Simulation summary

r2SCAN gives Si incorporated on the Al sublattice next to C incorporated on the O sublattice (Si<sub>Al</sub>–C<sub>O</sub>) in α-Al<sub>2</sub>O<sub>3</sub> (charge -1, atom: C with 1 Si at 1.72 Å and 3 Al at 1.86 to 1.93 Å, part of the defect) a ground-state Bader charge of C of -2.78 e.
r2SCAN+rVV10//rev-vdW-DF2 predicts that C2H4 adsorbed on Al-terminated γ-TiAl(110) (remark: the same calculation in rev-vdW-DF2 missed its lab check; the slab's lower magnetic state isn't used) has an E<sub>ads</sub> (negative if bound) of -0.42 eV and a formation energy referenced to gas-phase CH<sub>4</sub> and H<sub>2</sub> of 2.20 eV.